According to GGA-PBEsol, monoclinic ordered Sn$_{0.25}$Ge$_{0.75}$C in Cm (remark: doubtful: it relaxed to a cell whose proportions differ from the given one's by over 8%) has a hole effective mass (harmonic mean over directions) of 0.076 m_e and an E$_{mix}$ (ref. GeC and SnC, both Cmmm) of 26.48 meV atom⁻¹.
At the r2SCAN+SOC level, the (0001) surface of Ta2W5 in R-3m (6.4 Å film) shows a density of states N(E) averaged over approximately E$_F$ ± 0.2 eV of 0.947 states/eV per atom.
According to GGA-PBEsol, the (110) surface of RhCu5 in P4/mmm (11.0 Å film) has a WF of 4.85 eV.
According to PET-OMAD-S (machine-learned potential), a neutral vacancy on the indium sublattice (V$_\text{In}$) (next to 1 Ge and 5 S) in tetragonal GeIn$_4$S$_3$ in I4/mmm (relative to the pure elements, supercell of 32 atoms) has a defect formation energy of 0.67 eV.
According to GGA-PBEsol, the (110) surface plane of tetragonal InNbTi$_2$ in P4/mmm (4.7 Å thin film) has a WF of 4.37 eV.
In the lab, Cd0.4Zn0.6O (alloy, wurtzite, P63mc) shows an optical gap of 2.95 eV (direct, electrodeposited polycrystalline film, optical transmission). At the HSE level, Al substituting for Zn (site 1 of 2) in Cd2Zn3O5 in Imm2 (1 in 9) shows a theoretical largest gap near E$_F$ of 1.397 eV and a theoretical HOMO-LUMO gap of 0.000 eV.
According to GGA-PBEsol, a rhodium dopant on a cobalt site (Rh$_\text{Co}$) in tetragonal ordered HfIrCoIn$_{0.5}$Al$_{0.5}$ in P$\bar{4}$m2 (on 1 of 8 sublattice sites) has a density of states N(E) averaged over approximately E$_F$ ± 0.4 eV of 0.460 states/eV per atom, a spin polarization P close to the Fermi level of 19.19 %, a net spin magnetisation per cell of 7.851 μB and a largest local magnetic moment (spin contribution) of 1.129 μB.
At the GGA-PBEsol level, a (10-10) film of MgSc3In2 (about 9 Å thick ({211} on the underlying cubic axes), with Ga for the outermost In) shows a WF of 3.60 eV.
According to HSE, rhombohedral CoF$_6$Li$_2$Mg in R3 has a total magnetic moment per atom of 0.30 μ_B/atom.
According to r2SCAN+D3(BJ)-ATM, a neutral vacancy on the arsenic sublattice (V$_\text{As}$) (site 5 of 5) in monoclinic As$_5$BGa$_2$In$_2$ in Cm (relative to the pure elements, supercell of 50 atoms) (remark: doubtful: it includes the strain energy of another functional's geometry) has a defect formation energy of 1.85 eV.
According to DFT-LDA, a neutral manganese antisite on the tin site (Mn$_\text{Sn}$) in rhombohedral Mn$_2$O$_6$SnZn in R3 (relative to the pure elements, supercell of 40 atoms) (remark: doubtful: it includes the strain energy of another functional's geometry) has a defect formation energy of -0.51 eV.
According to vdW-DF2, a neutral Te-on-Mo antisite (next to 5 S and 1 Te) in WMoS3Te in Pm (24-atom cell, from the pure elements) (remark: doubtful: it includes the strain energy of another functional's geometry) has a defect formation energy of 7.38 eV.